crystal & symmetry & system & functional & remark & net moment [μB/atom] \\
\hline
BaFe$_{2}$P$_{2}$I$_{2}$ & Immm & - & DFT-r2SCAN & doubtful: the cells may differ in a second way, such as a distortion that only some of them made, so their differences needn't come from the stated change & 0.39 \\
Mn4Al11 & P-1 & +3.6% biaxial strain in the (100) plane, other dimensions held & DFT (LDA) & doubtful & 0.19 \\
NiC2N2S2 & - & sheet & DFT (LDA) & - & 0.23 \\
barium rhodium vanadium oxide (Ba$_{2}$RhVO$_{6}$) & Fm$\bar{3}$m & - & DFT-r2SCAN & - & 0.00 \\